rev-vdW-DF2//r²SCAN+rVV10 predicts that the reaction O-Hf(NEtMe)3* + tBuOH → O-Hf(NEtMe)2(OtBu)* + HNEtMe (co-reactant's ligand exchange; following O-H* + Hf(NEtMe)4 → O-Hf(NEtMe)3* + HNEtMe; the grafted Hf is bonded to one O and one OH of the surface) on α-cristobalite SiO2(101) with 4.9 single silanols per nm² (1.63 nm² cell) (remark: r2SCAN+rVV10 missed its lab check on barriers; a higher saddle may lie on the way; a lower path may exist) has an activation energy from the adsorbed state of 0.72 eV, a TS energy vs. separated reactants of -0.18 eV, an energy barrier of the reverse surface reaction, from adsorbed products of 1.11 eV and an energetic span of the reaction path, desorption included (largest rise from any state to a later one) of 0.72 eV. rev-vdW-DF2 on r²SCAN+rVV10 geometries gives the reaction Si-N + NH3 → Si-NH2 + H-N of one molecule with one Si-N bond in amorphous Si4O5N2 network (average of 3 typical bonds) (remark: barely checked against measurements; a learned potential made the glass; probably about 0.2 eV too low, to judge by coupled cluster on molecules; at some sites the attacked bond doesn't fully break; at some sites a higher saddle may lie on the way; at some sites it includes the molecule's move from another atom, where it may react more easily) an E_TS − E(lowest state of the molecule beside the bond) of 2.05 eV. rev-vdW-DF2//r²SCAN+rVV10 gives the reaction H2(g) + Br* → H* + HBr(g) (exchange with a surface group; the two bonds swap partners) at a surface Si atom on Br/Si(001)-(2×1) (2.36 nm² surface cell) (remark: not checked against measurements) an activation energy from the adsorbed state of 1.95 eV, a TS energy vs. separated reactants of 1.92 eV and an energy barrier of the reverse surface reaction, from adsorbed products of 1.32 eV. r²SCAN+rVV10 predicts that the reaction MoOF5* + H2 → MoHF5(OH)* on amorphous Al2O3 with 7.2 OH per nm², carrying the product of MoF6 → MoF5* + F* (with one of the surface's O pulled off it and onto the Mo in the product's settled form, so that the unit has no bond to the surface) (1.11 nm² supercell) (remark: not checked against measurements; one patch of a glass that a learned potential made; the precursor's own reaction is doubtful; the slab has a lower form) has an activation barrier from the adsorbed state of 2.24 eV, an apparent activation energy relative to the separated reactants of 2.13 eV and a reaction energy to the adsorbed products, relative to the separated reactants of 1.15 eV.